1. Nb2TiSrO8 in C2/m, no. 12, on the lattice of SrGeNb2O8: SevenNet-0 (machine-learned potential) (remark: without LO-TO splitting) highest-frequency Γ mode without LO–TO splitting 896 cm-1